According to LDA, a (111) superlattice of perovskite SrTiO3 and SrHfO3 (1 and 1 cation planes in turn, stress-free, space group P21/c, pseudocubic axes a ≤ b ≤ c) (remark: not checked against measurements) has a unit cell parameter a of 3.940 angstrom, a unit cell parameter b of 3.952 angstrom, a c of 3.952 angstrom, a volume per f.u. of 61.54 Å^3, an average inter-octahedral bond angle at the shared anions of 161.7 ° and a maximum deviation from 90° of the angles between lattice vectors of 0.1 °.
According to CCSD(T)//ωB97X-D3(BJ), the gas-phase ion-pair formation e⁻ + ZnMe → Zn⁺ + CH3⁻ + e⁻ (remark: not checked against measurements) has a reaction threshold energy from thermochemistry at 0 K of 9.99 eV.